Computed values

SevenNet-0 (machine-learned potential) run on NaNbO3 [R3c], -1.5% uniaxial strain along [0001] finished: strain energy = 1.232 meV per atom, uniaxial stress σ (positive in tension) = -2.087 GPa
PET-OMat-S+D3(BJ) (machine-learned potential) run on trigonal selenium, under biaxial strain of -2.4% in the (10-10) plane finished: strain energy = 4.173 meV per atom, average in-plane stress (tensile positive) = -1.079 GPa
CHGNet 0.3.0 (machine-learned potential) run on ordered Sn0.5Ge0.5O2 [Cmmm], under biaxial strain of -2% in the (001) plane finished: strain energy = 7.756 meV per atom, average in-plane stress (tensile positive) = -5.708 GPa
PET-OMat-S (machine-learned potential) run on ordered Ta0.5Nb0.5Ga3 [P4/mmm], under biaxial strain of +1.5% in the (001) plane finished: strain energy = 6.566 meV per atom, average in-plane stress (tensile positive) = 4.136 GPa
PET-MAD-S 1.6 (machine-learned potential) run on ordered In0.25Ga0.75P [Cm], under biaxial strain of +3.6% in the (100) plane finished: strain energy = 27.24 meV per atom, average in-plane stress (tensile positive) = 5.393 GPa
GGA-PBE run on ordered Ge0.8Si0.2 [C2/m], under biaxial strain of -1.6% in the (100) plane finished: strain energy = 5.921 meV per atom, average in-plane stress (tensile positive) = -2.583 GPa
GGA-PBEsol run on HfZr [P-6m2], -3% biaxial strain in the (0001) plane (remark: doubtful) finished: strain energy = 22.52 meV per atom
MACE-MPA-0+D3(BJ) (machine-learned potential) run on Ga3Al2PAs4 [R3m], -2% [0001] uniaxial strain finished: strain energy = 3.515 meV per atom, uniaxial stress σ (positive in tension) = -2.510 GPa
GGA-PBEsol run on CO2 (carbon dioxide) [Ima2], under biaxial strain of -2% in the (010) plane finished: strain energy = 7.746 meV per atom, average in-plane stress (tensile positive) = -6.461 GPa
GGA-PBEsol run on Ba3ZrTi2O9 [P4/mmm], sheared by +4.5% between the [110] and [001] axes finished: strain energy = 8.948 meV per atom, σ_shear = 4.798 GPa
GGA-PBEsol run on Pb2ZrTiO6 (PZT 50/50) [Pmm2], under biaxial strain of +0.5% in the (010) plane finished: strain energy = 0.407 meV per atom, average in-plane stress (tensile positive) = 0.945 GPa
r²SCAN run on B1 strontium telluride, +2% [111] uniaxial strain finished: strain energy = 1.705 meV per atom, uniaxial stress σ (positive in tension) = 0.870 GPa
GFN1-xTB (tight binding) run on fluorite-type CoSi2 [Fm-3m], +3% uniaxial strain along [111], other dimensions held finished: strain energy = 8.618 meV per atom, uniaxial stress σ (positive in tension) = 6.299 GPa
GFN1-xTB (tight binding) run on Ti6CN5 [P2/m], +1.5% [010] uniaxial strain finished: strain energy = 2.063 meV per atom, uniaxial stress σ (positive in tension) = 4.017 GPa
PBE+D3(BJ) run on TiPt2Se6 [P-3m1], (0001) plane strained biaxially by +2.4%, remaining dimensions unchanged finished: strain energy = 13.79 meV per atom, average in-plane stress (tensile positive) = 4.342 GPa
PET-MAD-S 1.6 (machine-learned potential) run on ordered Si0.5Ge0.5 [Ama2], +0.8% [100] uniaxial strain finished: strain energy = 0.518 meV per atom, uniaxial stress σ (positive in tension) = 0.967 GPa
EAM (force field) run on Ti2W2Cu [Cm], +2% uniaxial strain along [010], other dimensions held (remark: doubtful: it relaxed to a cell whose proportions differ from the given one's by over 8%) finished: strain energy = 5.504 meV per atom, uniaxial stress σ (positive in tension) = 5.512 GPa
MACE-MPA-0 (machine-learned potential) run on TiCrO4 [Pmn21], sheared by +1.5% between the [010] and [001] axes finished: strain energy = 0.455 meV per atom, σ_shear = 0.846 GPa
PET-OMAD-S (machine-learned potential) run on Ge3C [P3m1], under biaxial strain of +2.4% in the (10-10) plane finished: strain energy = 10.93 meV per atom, average in-plane stress (tensile positive) = 4.115 GPa
PET-OMat-S (machine-learned potential) run on LiCo3Fe3Ge4 [R3m], under biaxial strain of -0.5% in the (11-20) plane finished: strain energy = 0.515 meV per atom, average in-plane stress (tensile positive) = -1.351 GPa
PET-MAD-S 1.6 (machine-learned potential) run on BaSrZr2O6 [Fm-3m], (111) plane strained biaxially by +1.6%, remaining dimensions unchanged finished: strain energy = 8.148 meV per atom, average in-plane stress (tensile positive) = 5.423 GPa
LDA run on 1T-SnSe2 [P-3m1], +1.5% shear strain between [1-100] and [11-20] finished: strain energy = 0.665 meV per atom, σ_shear = 0.580 GPa
PET-OMAD-S (machine-learned potential) run on elpasolite CLLC, sheared by +1.5% between the [001] and [110] axes finished: strain energy = -1.395 meV per atom, σ_shear = -0.170 GPa
PET-MAD-S 1.6 (machine-learned potential) run on ordered Zr0.5Ti0.5O2 [Cmmm], under biaxial strain of -1% in the (001) plane finished: strain energy = 2.717 meV per atom, average in-plane stress (tensile positive) = -3.791 GPa